With a photovoltaic cell's simulation (drift-diffusion from r2SCAN and HSE06, with an input set by hand), we obtain for CdZnSe2 in P-4m2 (light: lamp, lifetime: 1, gap: HSE06, bands: semilocal, shift: 0.07) (remark: with an input set by hand) a PCE under the lamp of 31.2 %, an open-circuit voltage (VOC) under the lamp of 0.88 V, a short-circuit responsivity under the lamp spectrum of 451 mA/W and a FF under lamp light of 79 %.